| formula | case | functional | remark | result |
|---|---|---|---|---|
| hydrogen interstitial near the heterointerface of an amorphous Al$_2$O$_3$ film on amorphous InGa$_3$Zn$_2$O$_8$ | 0.6 Å into the amorphous InGa3Zn2O8 from interface 1, bonded to 1 O at charge +1, bonded to 1 Zn at charge -1 | HISS | one site in one model; a metastable level in HSE06; the same calculation in HSE06 missed its lab check | ε(0/-1) − E$_{VBM}$, a-InGa$_3$Zn$_2$O$_8$ 2.21 eV |
| O vacancy with 2 of its neighboring O swapped for 2 N, near the a-HfO$_2$/a-InGa$_3$Zn$_2$O$_8$ interface | 0.2 Å into the amorphous HfO2 from interface 1 | DFT-r2SCAN | one site in one model; one charge is only metastable; the glass itself may hold the carrier; includes a wider rearrangement of the stack; the same calculation in HSE06 missed its lab check | ε(+2/+1) − E$_{VBM}$, a-InGa$_3$Zn$_2$O$_8$ 2.38 eV |